Q: What does r²SCAN give for KO3 in I4/mcm, No. 140?
A: The calculated Eg^dir is 1.74 eV.

Q: What does r2SCAN+U give for Fe2O3 in C2, No. 5?
A: The mass per unit volume is 4.82 g/cc.
In the lab, Fe2O3 (hematite, R-3c) shows a density of 5.1 g/cm³ (natural mineral).